Simulation summary

TaIr5 (Cmmm), (100) surface, 7.7 Å film | MACE-MPA-0 (machine-learned potential) | surface energy σ: 2.8 J/m^2
VSnS$_4$ (P2/c) | DFT-LDA | mean density of states in a window of roughly ±0.4 eV centred on E$_F$: 0.504 states/eV per atom | max. atomic spin moment m$_s$: 0.880 Bohr magnetons
NiCuIn$_4$, (101) film, t$_{film}$ ≈ 7 Å, surface ∥ parent {111}_cubic, outermost In → Au | optPBE-vdW | mean density of states in a window of roughly ±0.2 eV centred on E$_F$: 0.434 states/eV per atom
Sc$_3$BC$_3$(110) surface (P4/mmm), d$_{slab}$ = 4.7 Å | DFT-LDA | work function φ: 4.0 eV
TaCr$_2$ (Fd$\bar{3}$m), Sn$_{\mathrm{Ta}}$ defect, substituted fraction x = 1/8 | DFT (PBEsol) | mean density of states in a window of roughly ±0.4 eV centred on E$_F$: 0.918 states/eV per atom
B2NP (Pmc21) | PET-OMAD-S (machine-learned potential) | Hill shear modulus: 197.7 GPa | Hill-averaged Young's modulus: 456.6 GPa | Poisson's ratio (Voigt–Reuss–Hill average): 0.155 | Vickers hardness (empirical model): 29.85 GPa | longitudinal sound velocity v$_l$ (polycrystalline): 12.27 km s⁻¹ | isotropic aggregate V$_S$: 7.840 km s⁻¹
YAlCO (P6$_3$mc) | r2SCAN+D3(BJ) | average electron effective mass: 0.48 m_0
Au$_3$AgSn$_2$(100) surface (Cmcm), d$_{slab}$ = 12.0 Å | HSE12s | work function φ: 4.3 eV
La$_2$Ga$_2$Te$_2$SeS (Pm) | DFT (r2SCAN) | average distance from Se to the nearest atom: 2.505 Å | average distance from S to the nearest atom: 2.948 Å
Cd$_2$Hg$_2$STe$_3$(11$\bar{2}$0) surface (R3m), d$_{slab}$ = 6.7 Å | HSEsol | calculated band gap: 1.7 eV
Rb2BaSn2Se4 (C2/m) | SevenNet-l3i5 (machine-learned potential) | lowest optical phonon frequency at Γ (imaginary shown as negative): 15.24 cm-1
Mg2Pt5Au (Pbam), neutral Mg vacancy, 32-atom cell, from the pure elements | DFT (PBEsol) | formation energy E$_f$: 3.4 eV
MnPd$_4$(110) surface (I4/m), d$_{slab}$ = 4.3 Å | DFT (r2SCAN) (remark: not the ground state) | mean density of states in a window of roughly ±0.2 eV centred on E$_F$: 1.066 states/eV per atom | DOS spin polarization near E$_F$: -11.49 % | max. atomic spin moment m$_s$: 4.325 Bohr magnetons
TaNbC$_2$ (P31m), V$_{\mathrm{Nb}}^{×}$ defect (3-fold site), 36-atom cell, chemical potentials of the pure elements | DFT (r2SCAN) | formation energy E$_f$: 2.6 eV
Nb5Se4 (I4/m), V substituting for Nb (7-fold site), 1 in 15 | DFT (PBEsol) | mean density of states in a window of roughly ±0.4 eV centred on E$_F$: 0.580 states/eV per atom
Ti10Si7 (P-31m), As substituting for Si (12-fold site), 1 in 14 | DFT (PBEsol) | substitution energy: -0.6 eV
cotunnite-type MnF$_2$ (Pnma), Li$_{\mathrm{i}}^{×}$ defect, 24-atom host supercell | rMS-RPBEl (remark: not the ground state) | net magnetic moment of the simulation cell (spin only): 39.09 Bohr magnetons | max. atomic spin moment m$_s$: 4.654 Bohr magnetons
Li$_3$BrI$_2$ (Imm2) | HSE12s | calculated minimum direct band gap: 5.335 eV
Ti$_2$GaC MAX phase (P6$_3$/mmc), Pb$_{\mathrm{Ti}}$ defect, substituted fraction x = 1/16 | SOGGA | substitution energy: 4.9 eV
BaPbHfZrO6 (Cm) | DFT (PBEsol) | average high-frequency dielectric constant: 5.448 | directionally averaged long-wavelength refractive index: 2.334
Co$_3$NiAl$_3$ (R3m) | PET-OMat-S (machine-learned potential) | volume per atom: 12 Å³/atom
La$_2$ScIr$_4$Ga$_3$ (C222), Y$_{\mathrm{La}}$ defect, substituted fraction x = 1/6 | DFT (r2SCAN) | unit-cell edge length a: 5.977 Å | b-axis lattice constant: 5.984 Å | c lattice constant: 10.83 Å | average distance from the dopant site to its 17 nearest neighbors: 3.345 Å | volumetric strain based on volume per atom: -0.838 %
Sr$_2$PdAg(110) surface (Fm$\bar{3}$m), d$_{slab}$ = 10.6 Å | hybrid DFT (HSE06) | calculated band gap: 0.0 eV
Al$_2$AsSb (Pm), Si$_{\mathrm{Al}}$ defect (site 1 of 6), substituted fraction x = 1/12 | r2SCAN+D4 (remark: doubtful: it includes the strain energy of another functional's geometry) | substitution energy: 1.8 eV
TiWRu3Co3 (P-4m2), Hf substituting for Ti, 1 in 4 | DFT (r2SCAN) | mean density of states in a window of roughly ±0.4 eV centred on E$_F$: 1.036 states/eV per atom
MoRu$_{10}$Co (R$\bar{3}$), Ir$_{\mathrm{Co}}$ defect, substituted fraction x = 1/4 | DFT (PBEsol) | substitution energy: -0.5 eV
CaC4O4 (I41/amd), (110) surface, 9.7 Å film | PBEsol+D3(BJ) | VBM depth below vacuum: 6.6 eV
In2TeSe (P3m1), neutral In vacancy (site 3 of 4), 32-atom cell, from the pure elements | rev-vdW-DF2 | formation energy E$_f$: 1.8 eV
Nb$_5$Ir$_4$Zn (P4/mmm), Ta$_{\mathrm{Nb}}$ defect (site 2 of 3), substituted fraction x = 1/20 | r2SCAN+SOC (remark: doubtful: it includes the strain energy of another functional's geometry) | substitution energy: -0.1 eV
Ti$_4$C$_2$SSe (P$\bar{6}$m2), As$_{\mathrm{S}}$ defect, substituted fraction x = 1/4 | DFT-LDA (remark: doubtful: it includes the strain energy of another functional's geometry) | substitution energy: 2.0 eV
BaSr$_2$Sc$_2$O$_6$(101) surface (I4/mmm), d$_{slab}$ = 4.0 Å | HSEsol | calculated band gap: 4.1 eV
NiCo2Ge2 (P-6m2), (11-20) surface, 5.8 Å film | hybrid DFT (HSE06) (remark: not the ground state) | mean density of states in a window of roughly ±0.2 eV centred on E$_F$: 0.246 states/eV per atom | DOS spin polarization near E$_F$: 24.27 % | max. atomic spin moment m$_s$: 1.964 Bohr magnetons